DFT results

crystal, space group, case, method, remark, enthalpy of formation [eV per atom]
RhTeS2, "R-3m, No. 166", -, MACE-MPA-0 (machine-learned potential), -, -0.24
Ca2SiTe3Se, "Amm2, No. 38", -, mBEEF, -, -0.94
BaSr5N3H3, "P31m, No. 157", -, r2SCAN meta-GGA, -, -0.71
TaCo4Ga3, I4/mmm, -, GGA-PBEsol, -, -0.36
Co2PdNi2, "I4/mmm, No. 139", -, MACE-MPA-0 (machine-learned potential), -, 0.05
HfZrSeTe3, "Cm, No. 8", -, r2SCAN meta-GGA, doubtful: it includes the strain energy of another functional's geometry, -1.15
Au7Ag2, "P-31m, No. 162", -, GGA-PBEsol, -, -0.03
PtCo3Si2, "Pmc21, No. 26", -, r2SCAN meta-GGA, doubtful: it includes the strain energy of another functional's geometry, -0.38
Cd4HgSeTe4, P1, -, r2SCAN meta-GGA, -, -0.51
SnTiNb2S8, C2, "sheet, 1 layer", BEEF-vdW, -, -0.87
CaAu2In, "P63/mmc, No. 194", -, r2SCAN+SOC, doubtful: it includes the strain energy of another functional's geometry, -0.68
A15 Ta3Au, -, -, HSE06 hybrid DFT, doubtful: it includes the strain energy of another functional's geometry, -0.04